DFT results

Compound & Symmetry & Case & Method & Remark & Result \\
\hline
Rh5Al3 & Cmmm & +2% biaxial strain in the (010) plane & r²SCAN & - & D(E) averaged from about 0.2 eV below to about 0.2 eV above E$_F$ 0.565 states/eV per atom; elastic strain energy 11.59 meV/atom; mean in-plane stress (negative in compression) 6.442 GPa \\
RuPd4NiSi3 & Amm2 & - & r²SCAN & - & volume 13.5 Å³/atom \\
FeCu7 & Fm-3m & - & HISS & not the ground state & volume 12.2 Å³/atom \\
alpha-PbO2-type SnO2 & Pbcn & - & TASK & - & median optical excitation energy 11.33 eV \\
Br$_6$Cs$_2$U & Fm-3m & - & HSE06 & doubtful & computed band gap E$_g$ 0.00 eV \\
B$_4$Cr$_2$InNb & Pmmm & cell parameters taken from VCr$_2$InB$_4$ & r²SCAN & - & D(E) averaged from about 0.2 eV below to about 0.2 eV above E$_F$ 0.426 states/eV per atom \\
CGe$_3$Si$_3$Sn & P3m1 & - & PBEsol & - & D(E) averaged from about 0.2 eV below to about 0.2 eV above E$_F$ 0.064 states/eV per atom \\
GeS2 & I-42d & -1% biaxial strain in the (100) plane & MS0 & - & hole conductivity effective mass (directional harmonic mean) 0.726 mₑ \\